DFT results

At the r2SCAN meta-GGA level, Na2BaF4 in Pnma, #62 (spin polarisation off) shows a density of 4.08 g/cm³ and a crystal binding energy relative to isolated atoms of 4.50 eV atom⁻¹.
At the a fit to the RPA's screening (on r2SCAN's bands) level, MgHgTe2 in R3m shows a range-separation parameter μ of 1.09 Å⁻¹.